Simulation summary

We ran GGA-PBE on a B1 lead sulfide(110) slab (10.6 Å film) and found that its average distance from each atom to its closest neighbor is 2.869 Å, its slab thickness between the outermost nuclei is 8.262 Å and its minimum interatomic distance is 2.830 Å.

We ran r²SCAN on a WMo₂(0001) slab [P3̄m1] (10.9 Å film) and found that its average distance from each atom to its closest neighbor is 2.600 Å, its slab thickness between the outermost nuclei is 9.527 Å and its minimum interatomic distance is 2.467 Å.

When a ZrRuNiSi₂(100) slab [I4̄m2] (3.8 Å film) is calculated with GGA-PBE, the average distance from each atom to its closest neighbor is 2.332 Å, the slab thickness between the outermost nuclei is 3.266 Å and the minimum interatomic distance is 2.231 Å.

We ran GGA-PBEsol on a (110) film of CoFe (about 10 Å thick, with Al for the outermost Fe) and found that its average distance from each atom to its closest neighbor is 2.373 Å, its vertical height h between the lowest and highest atoms is 8.148 Å and its minimum distance d_min from a substitution site to any atom in the rest of the slab is 2.433 Å.

When a (100) film of TiAl4 (about 11 Å thick ({210} on the underlying cubic axes), with Ru for the outermost Al) is calculated with GGA-PBE, the average distance from each atom to its closest neighbor is 2.594 Å, the vertical height h between the lowest and highest atoms is 9.091 Å and the minimum distance d_min from a substitution site to any atom in the rest of the slab is 2.489 Å.

We ran GGA-PBEsol on the (100) surface of AgCoAl [I4mm] (4.3 Å film) and found that its average distance from each atom to its closest neighbor is 2.442 Å, its slab thickness between the outermost nuclei is 3.595 Å and its minimum interatomic distance is 2.183 Å.

We ran GGA-PBEsol on the (11-20) surface of CoCu [P-6m2] (4.9 Å film) and found that its average distance from each atom to its closest neighbor is 2.349 Å, its slab thickness between the outermost nuclei is 3.659 Å and its minimum interatomic distance is 2.297 Å.

When a (001)-cut slab of cobalt monosilicide (about 9 Å thick, with Ni for the outermost Co) is calculated with GGA-PBE, the average distance from each atom to its closest neighbor is 2.311 Å, the vertical height h between the lowest and highest atoms is 7.398 Å and the minimum distance d_min from a substitution site to any atom in the rest of the slab is 2.283 Å.